GGA-PBEsol run on TiHf₂O₅ (Cmc2₁), at 8 GPa finished: density of states within about 0.4 eV of the Fermi level = 0.390 states/eV per atom, spin polarisation near the Fermi level = 12.66 %, largest spin moment on one atom = 0.320 μB
BEEF-vdW run on MnFe11Co4Pd2Ni2 (I4mm), on the lattice of MnFe11Pt4Pd2Ni2 finished: density of states within about 0.4 eV of the Fermi level = 0.941 states/eV per atom, spin polarisation near the Fermi level = -48.01 %, largest spin moment on one atom = 3.039 μB
HLE17 run on Re₃W₂S₆Se₄ (Cm), at 4 GPa finished: density of states within about 0.4 eV of the Fermi level = 0.374 states/eV per atom
SCAN+rVV10 run on AgRh₂Ge (Fm-3m) finished: density of states within about 0.4 eV of the Fermi level = 0.485 states/eV per atom
r²SCAN run on PbGa₅Sr₅ (P-6m2) finished: density of states within about 0.4 eV of the Fermi level = 0.339 states/eV per atom
GGA-PBEsol run on Ga₂B₅N₆P (R3m), +2% biaxial strain in the (0001) plane, other dimensions held finished: density of states within about 0.4 eV of the Fermi level = 0.039 states/eV per atom, energy relative to the unstrained cell = 10.44 meV/atom, mean in-plane stress, positive in tension = 10.38 GPa
HSE12s run on Au₇Ru (I4/mmm) finished: density of states within about 0.4 eV of the Fermi level = 0.391 states/eV per atom, largest spin moment on one atom = 2.228 μB
DFT-LDA run on CrWO₆ (P4/nmm) finished: density of states within about 0.4 eV of the Fermi level = 0.128 states/eV per atom
PBEsol+SOC run on Sc2CrCu9 (P4/mmm), on the lattice of Sc2CrNi9 finished: density of states within about 0.4 eV of the Fermi level = 0.674 states/eV per atom, largest spin moment on one atom = 3.192 μB, largest orbital moment on one atom, in size = 0.016 μB
HSE12 run on HfTiAsSb (P3m1), P3m1 order with 25% unlike pairs finished: density of states within about 0.4 eV of the Fermi level = 0.394 states/eV per atom
rev-vdW-DF2 run on Pt₃VSe₆Te₂ (P3m1), +2% uniaxial strain along [11-20], other dimensions held (remark: doubtful: the cells may differ in a second way, such as a distortion that only some of them made, so their differences needn't come from the stated change) finished: density of states within about 0.4 eV of the Fermi level = 0.482 states/eV per atom
GGA-PBEsol run on Ta3WB4 (Pm) finished: density of states within about 0.4 eV of the Fermi level = 0.275 states/eV per atom, energy relative to the Cm order = -0.209 meV/atom